Formula & Symmetry & Case & Theory & Remark & Phonon thermal conductivity at 200 K [W/m-K] & Phonon thermal conductivity at 400 K [W/m-K] & Phonon thermal conductivity at 600 K [W/m-K] \\
\hline
4H-carborundum & P6_3mc, No. 186 & niobium incorporated on the silicon sublattice (NbSi), 4H structure, k site of the Si sublattice, defect charge +1, 1e20 defects per cm³, phonon-carrier scattering excluded, isotropic average & PBEsol (partly with r2SCAN force constants) + T-matrix and Boltzmann transport & the same calculation in r2SCAN missed its lab check on dopants that give free carriers; the defect's scattering is probably a little low; from a small supercell, whose images affect the defect strongly & 249 & 120 & 82.9 \\
alpha-Al2O3 & R-3c & P on O's site, charge -1, no free-carrier scattering, 1e20 defects/cm³, averaged over directions & HSE06 (partly with r2SCAN force constants) + T-matrix and Boltzmann transport & the same calculation in r2SCAN missed its lab check on dopants that give free carriers; the defect's scattering is probably a little low & 45.4 & 20.7 & 14.2 \\
zinc-blende AlP & F-43m & C on Al's site, charge +1, no free-carrier scattering, 1e20 defects/cm³ & r2SCAN + T-matrix and Boltzmann transport & this method missed its lab check on dopants that give free carriers; the defect's scattering is probably a little low & 99.1 & 48.7 & 33.1 \\
Si (elemental silicon) & - & potassium at an interstitial site (K_i), charge state +1, free-carrier scattering neglected, defect concentration 1 × 10²⁰ cm⁻³ & r2SCAN + T-matrix and Boltzmann transport & this method missed its lab check on dopants that give free carriers & 136 & 67.2 & 46.4 \\
InAs (indium monoarsenide) & - & tellurium incorporated on the arsenic sublattice (TeAs), charge state +1, free-carrier scattering neglected, defect concentration 1 × 10²⁰ cm⁻³ & HSE06 (partly with r2SCAN force constants) + T-matrix and Boltzmann transport & the same calculation in r2SCAN missed its lab check on dopants that give free carriers; the defect's scattering is probably a little low & 29.0 & 14.8 & 9.65 \\
c-boron monophosphide & - & P vacancy, charge state +1, free-carrier scattering neglected, defect concentration 1 × 10²⁰ cm⁻³ & HSE06 (partly with r2SCAN force constants) + T-matrix and Boltzmann transport & the same calculation in r2SCAN missed its lab check on dopants that give free carriers; from a small supercell, whose images affect the defect strongly; a lower structure may have been missed; this charge state may not be the stable one & 236 & 118 & 87.4 \\
wurtzite beryllium monoxide & P6_3mc, No. 186 & phosphorus incorporated on the beryllium sublattice (PBe), +3 charge state, 1 × 10²⁰ defects per cm³, excluding scattering by free carriers, isotropic average & PBEsol (partly with r2SCAN force constants) + T-matrix and Boltzmann transport & the same calculation in r2SCAN missed its lab check on dopants that give free carriers; the defect's scattering is probably a little low; from a small supercell, whose images affect the defect strongly; the force constants are rough & 239 & 119 & 86.9 \\
AlN (aluminium nitride) & - & titanium incorporated on the aluminum sublattice (TiAl), +1 charge state, 1 × 10²⁰ defects per cm³, excluding scattering by free carriers, isotropic average & PBEsol (partly with r2SCAN force constants) + T-matrix and Boltzmann transport & the same calculation in r2SCAN missed its lab check on dopants that give free carriers; the defect's scattering is probably a little low & 342 & 153 & 99.4 \\
c-boron nitride & - & carbon incorporated on the boron sublattice (CB), charge state q = 0, spin S = 1/2, defect density 1×10²⁰ cm⁻³ & r2SCAN + T-matrix and Boltzmann transport & this method missed its lab check; leaves out scattering by the defect's spin or reorientation & 1160 & 437 & 325 \\
InP (indium monophosphide) & - & tellurium incorporated on the phosphorus sublattice (TeP), charge state +1, free-carrier scattering neglected, defect concentration 1 × 10²⁰ cm⁻³ & PBEsol (partly with r2SCAN force constants) + T-matrix and Boltzmann transport & the same calculation in r2SCAN missed its lab check on dopants that give free carriers; the defect's scattering is probably a little low & 30.9 & 16.7 & 11.2 \\
beta-trisilicon tetranitride & - & gold incorporated on the silicon sublattice (AuSi), 1E20 defects/cm3 of charge -3, Au relaxes away from the ideal site, no phonon scattering by carriers, direction-averaged & PBEsol (partly with r2SCAN force constants) + T-matrix and Boltzmann transport & the same calculation in r2SCAN missed its lab check on dopants that give free carriers; the defect's scattering is probably a little low; this method makes the pure crystal's conductivity far too high & 40.6 & 30.6 & 25.0 \\
GaP (gallium monophosphide) & - & germanium incorporated on the phosphorus sublattice (GeP), charge state -1, free-carrier scattering neglected, defect concentration 1 × 10²⁰ cm⁻³ & PBEsol (partly with r2SCAN force constants) + T-matrix and Boltzmann transport & the same calculation in r2SCAN missed its lab check on dopants that give free carriers; the defect's scattering is probably a little low & 79.7 & 40.4 & 27.0 \\
bixbyite In2O3 & Ia-3 & Ni on In's site, S6-symmetric In site, charge +1, no free-carrier scattering, 1e20 defects/cm³ & PBEsol (partly with r2SCAN force constants) + T-matrix and Boltzmann transport & the same calculation in r2SCAN missed its lab check on dopants that give free carriers; the defect's scattering is probably a little low; the change in the bonds probably reaches beyond the atoms calculated & 19.5 & 8.71 & 5.87 \\
MgO (magnesium monoxide) & - & arsenic incorporated on the oxygen sublattice (AsO), charge state -1, free-carrier scattering neglected, defect concentration 1 × 10²⁰ cm⁻³ & HSE06 (partly with r2SCAN force constants) + T-matrix and Boltzmann transport & the same calculation in r2SCAN missed its lab check on dopants that give free carriers; the defect's scattering is probably a little low & 51.8 & 28.2 & 19.4 \\
Ge (germanium) & - & yttrium at a substitutional site (YGe), q = -1, Y relaxed off-site, no electron–phonon scattering, defect density 1e20 cm⁻³ & r2SCAN + T-matrix and Boltzmann transport & this method missed its lab check on dopants that give free carriers; rough, as an atom is too loosely held to be harmonic & 26.4 & 17.4 & 13.3 \\
zinc-blende GaSb & F-43m & Ge on Ga's site, charge +1, no free-carrier scattering, 1e20 defects/cm³ & r2SCAN + T-matrix and Boltzmann transport & this method missed its lab check on dopants that give free carriers; the defect's scattering is probably a little low; the change in the bonds probably reaches beyond the atoms calculated & 54.5 & 24.5 & 14.9 \\
zincblende Ge0.5Si0.5 & F-43m, No. 216 & chromium incorporated on the silicon sublattice (CrSi), ordered host lattice, charge-neutral defect with 2 unpaired electron spins, N_defect = 1 x 10^20 cm^-3 & r2SCAN + T-matrix and Boltzmann transport & this method missed its lab check; leaves out scattering by the defect's spin or reorientation; the real, disordered material conducts heat much less well & 70.0 & 41.0 & 30.7 \\
AlAs (aluminium arsenide) & - & fluorine incorporated on the arsenic sublattice (FAs), q = +2, F relaxed off-site, no electron–phonon scattering, defect density 1e20 cm⁻³ & r2SCAN + T-matrix and Boltzmann transport & this method missed its lab check on dopants that give free carriers; the defect's scattering is probably a little low & 34.5 & 21.7 & 16.6 \\
GaAs (gallium monoarsenide) & - & fluorine incorporated on the arsenic sublattice (FAs), q = +2, F relaxed off-site, no electron–phonon scattering, defect density 1e20 cm⁻³ & r2SCAN + T-matrix and Boltzmann transport & this method missed its lab check on dopants that give free carriers; the defect's scattering is probably a little low & 22.8 & 14.4 & 10.7 \\
beta-gallium sesquioxide & - & nitrogen incorporated on the oxygen sublattice (NO), 3-fold O site (2 tetrahedral Ga neighbors), q = -1, without phonon–carrier scattering, n_def = 1e20 cm⁻³, isotropic average & HSE06 (partly with r2SCAN force constants) + T-matrix and Boltzmann transport & the same calculation in r2SCAN missed its lab check on dopants that give free carriers; the defect's scattering is probably a little low & 26.0 & 11.4 & 7.42 \\
ZnInGaO4 (IGZO) & R3m, No. 160 & arsenic incorporated on the gallium sublattice (AsGa), ordered approximant, 1e20 defects/cc, each with charge +2, excl. free-carrier scattering, directional avg. & HSE06 (partly with r2SCAN force constants) + T-matrix and Boltzmann transport & the same calculation in r2SCAN missed its lab check on dopants that give free carriers; the defect's scattering is probably a little low; the real, disordered material conducts heat much less well & 37.8 & 16.3 & 10.5 \\
cubic diamond (carbon) & - & chromium at a substitutional site (CrC), 1×10^20 uncharged defects per cm³, each with 2 unpaired electrons & HSE06 (partly with r2SCAN force constants) + T-matrix and Boltzmann transport & the same calculation in r2SCAN missed its lab check; leaves out scattering by the defect's spin or reorientation; from a small supercell, whose images affect the defect strongly & 1050 & 538 & 463 \\
c-boron monoarsenide & - & germanium incorporated on the arsenic sublattice (GeAs), charge state -1, free-carrier scattering neglected, defect concentration 1 × 10²⁰ cm⁻³ & r2SCAN + T-matrix and Boltzmann transport & this method missed its lab check on dopants that give free carriers; the change in the bonds probably reaches beyond the atoms calculated & 1250 & 649 & 375 \\